Simulation summary

At the r2SCAN+rVV10//rev-vdW-DF2 level, the (112) surface of tetragonal MoSi$_{2}$ [I4/mmm] (outer planes as cut: Mo/Si/Si/Mo at depths of 0.0/0.6/1.3/2.0 Å, axes: 3.2 × 3.2 × 7.9 Å) (remark: not checked against measurements) shows a work function φ of 3.6 eV. Experiment gives MoSi2 (I4/mmm) a work function of 4.73 eV.
According to r2SCAN+rVV10, an epitaxial Re monolayer with the in-plane lattice constant of its Ru(0001) substrate (remark: the added element's arrangement is assumed) has a work function φ of 5.5 eV.
At the LDA on rescaled PBEsol geometries level, the (301) surface of cubic Al [Fm$\bar{3}$m] (miscut from (100), without reconstruction) (remark: not checked against measurements) shows a work function φ of 4.4 eV. Experimentally, Al (Fm-3m) has a work function of 4.2 eV (average value).
At the RPBE on rescaled PBEsol geometries level, the (320) surface of cubic Cu [Fm$\bar{3}$m] (miscut from (110), without reconstruction) (remark: not checked against measurements) shows a work function φ of 4.1 eV. In experiments on Cu (Fm-3m), the work function is 4.65 eV (clean metal electrode).
According to r2SCAN+rVV10 on rescaled PBEsol geometries, the (310) surface of Mo [Im-3m] (unreconstructed, vicinal to (110)) (remark: not checked against measurements) has a work function φ of 4.0 eV. When it is measured, the work function is 4.13 eV ((310) face, relative to emitter average, field emission).
According to optB88-vdW//rev-vdW-DF2, the (110) surface of tetragonal Al$_{3}$Ti [I4/mmm] (outer planes as cut: AlTi/Al2/AlTi/Al2 at depths of 0.0/1.4/2.7/4.1 Å, axes: 3.8 × 3.8 × 8.6 Å) (remark: not checked against measurements) has a work function φ of 4.3 eV.
According to rev-vdW-DF2, the (100) surface of monoclinic AlCu [C2/m] (outer planes as cut: Cu/Cu/Al/Al at depths of 0.0/0.2/1.0/1.3 Å, axes: 12.1 × 4.1 × 6.9 Å) (remark: not checked against measurements) has a work function φ of 4.4 eV.
At the optB88-vdW//rev-vdW-DF2 level, the (10$\bar{1}$2) surface of hexagonal Si$_{2}$Ta [P6$_{4}$22] (outer planes as cut: Si/Si2/Si/TaSi at depths of 0.0/0.5/0.9/1.3 Å) (remark: not checked against measurements) shows a work function φ of 5.1 eV. When Si2Ta (P6222) is measured, the work function is 4.71 eV (298 K).
At the RPBE level, Rh(111) with 25% of its top-layer atoms replaced by Au (remark: the added element's arrangement is assumed) shows a work function φ of 5.1 eV.
At the LDA on rescaled PBEsol geometries level, the (310) surface of Si$_{2}$W (C11b structure, unreconstructed, vicinal to (110)) (remark: not checked against measurements) shows a work function φ of 4.9 eV.